| crystal | symmetry | theory | result |
|---|---|---|---|
| MnIrO4 | I4_1md, No. 109 | r2SCAN+U | total magnetic moment per atom 0.34 Bohr magnetons per atom |
| PdBiSb | F-43m, No. 216 | r2SCAN+rVV10 | heat of formation -0.23 eV/atom |
| CrMoSe2S2 | P-6m2, No. 187 | r2SCAN+rVV10 | VB1–VB2 splitting in the spin channel of the VBM 0.16 eV |
| RbCuUSe3 | Cmcm, No. 63 | r2SCAN+rVV10 | magnetization 0.14 T |